First-principles data

formula & theory & remark & low-frequency dielectric constant \\
\hline
non-crystalline 34.2Nb$_{2}$O$_{5}$·34.9ZnO·30.9TiO$_{2}$ & r2SCAN meta-GGA & a learned potential made the glass & 22.994 \\
amorphous Si57Al18B18P7 oxide & r2SCAN meta-GGA & a learned potential made the glass & 3.971 \\